Computed values

r2SCAN+rVV10 run on Im-3m Na(111) on Im-3m W(111), fit 4 finished: W_sep = 1.51 J/m², shortest interatomic distance across the interface = 2.99 Å, contact potential difference Φ(Na) − Φ(W) = -1.57 eV
r2SCAN+rVV10 run on P-4m2 AlInAs2(001) [zincblende (100)] on Fdd2 Sr3P4(110) finished: W_sep = 0.937 J/m², shortest interatomic distance across the interface = 2.49 Å, potential step due to the interface dipole = 1.60 eV